{"formula": "AlB3N4", "sg": "Imm2", "xc": "GFN1-xTB (tight binding)", "remark": "doubtful: it relaxed to a cell whose proportions differ from the given one's by over 8%", "reciprocal of the direction-averaged inverse hole effective mass [m_e]": 1.350}
{"formula": "ordered Sc0.5In0.5N", "sg": "R-3m", "case": "+2% biaxial strain in the (0001) plane, other dimensions held", "xc": "GW (G0W0 from PBE)", "computed electronic band gap [eV]": 2.3}
{"formula": "ZrNbC2", "sg": "Pmmn", "xc": "DFT-PBEsol", "E_f [eV per atom]": -0.8}
{"formula": "LiPS3", "sg": "C2/m", "xc": "PET-OMat-S (machine-learned potential)", "E_f [eV per atom]": -0.6}
{"formula": "Mg2CaI6", "case": "two-dimensional (2D) nanosheet", "xc": "DFT-PBEsol", "a-axis length [Å]": 4.215, "cell parameter along the b axis [Å]": 22.08, "nearest-neighbor distance averaged over all atoms [Å]": 2.936, "geometric thickness (center to center of the outermost atoms) [Å]": 3.524}
{"formula": "zinc-blende GaN", "sg": "F-43m", "case": "on the lattice of AlN", "measured": "unstrained GaN (β, F-43m): band gap 3.23 eV (300 K, direct)", "xc": "GW (G0W0 from PBE)", "computed E_g^dir [eV]": 3.590}
{"formula": "Mg3CdZn2O6", "sg": "Cm", "case": "+3% uniaxial strain along [010]", "xc": "DFT-PBEsol", "computed electronic band gap [eV]": 1.3}
{"formula": "VZr2Hf2N5", "sg": "R-3m", "xc": "PET-OMat-S (machine-learned potential)", "E_f [eV per atom]": -1.6}
{"formula": "Sn6O", "sg": "P-31m", "case": "at 4 GPa", "xc": "DFT-PBEsol", "volume change [%]": -5.615}
{"formula": "GeY2Sb2Te7", "sg": "P3m1", "case": "+1.5% biaxial strain in the (0001) plane", "xc": "HSE06@PBE", "computed electronic band gap [eV]": 0.7}
{"formula": "ordered W0.5Mo0.5S2", "case": "two-dimensional (2D) nanosheet, +2% uniaxial strain in its plane, at right angles to a shortest lattice vector", "xc": "DFT-PBEsol", "ionization potential (IP) [eV]": 5.9}
{"formula": "HgCd3Se2Te2", "sg": "Pmm2", "case": "-1% biaxial strain in the (001) plane", "xc": "DFT (LDA)", "a-axis length [Å]": 4.380, "cell parameter along the b axis [Å]": 4.383, "unit cell dimension c [Å]": 12.56, "density [g/cm3]": 6.547, "nearest-neighbor distance averaged over all atoms [Å]": 2.678, "shortest Te nearest-neighbour distance [Å]": 2.759}